DFT results

compound; symmetry; theory; bulk modulus [GPa]
orthorhombic ordered Ba2Zn0.5Cd0.5; Cmmm; DFT-PBEsol; 16
tetragonal LaLuZrGa2; I-4m2; DFT-HSE06; 68
ScW2Si2; P4/mbm; DFT-PBEsol; 194
cubic NiAg7; Fm-3m; DFT-PBEsol; 129
hexagonal BaCdOPo; P63mc; PET-MAD-S 1.6 (machine-learned potential); 44
tetragonal Cu2GaFeTe4; I-4; MACE-MPA-0 (machine-learned potential); 50
orthorhombic SrCdZn2In; Imm2; MACE-MPA-0 (machine-learned potential); 38
orthorhombic TaWMo2Si8; Pmmm; PET-OMat-S (machine-learned potential); 199
Ti3V2WRh3Ga3; Imm2; DFT-PBEsol; 187
CaIrB; P-6m2; N12; 121
tetragonal LiSr2AsO; P4/mmm; SG4; 56
orthorhombic Ti2PdSi2; Immm; DFT-PBEsol; 167
tetragonal MgTaIr2; P4/mmm; SevenNet-l3i5 (machine-learned potential); 157
Cd2Pb2SnS5; R3m; DFT-PBEsol; 69
tetragonal KSr2SbO; P4/mmm; DFT-PBEsol; 46
trigonal Li2BaSrAs2; P-3m1; N12; 38
tetragonal AgAu5Zn2; I4/mmm; DFT-PBEsol; 152
tetragonal HfPd6In; P4/mmm; DFT-PBEsol; 185
MgScGa2; P4/mmm; DFT-PBEsol; 74
cubic V3Mo; Fm-3m; PET-OMAD-S (machine-learned potential); 186
cubic K2YO6Br; Fm-3m; BLYP; 99
rhombohedral WPt5; R32; DFT-PBEsol; 308
tetragonal BaSr2MgO; P4/mmm; vdW-DF; 34
tetragonal W2Ru6Al3Ga; I4mm; PET-MAD-S 1.6 (machine-learned potential); 218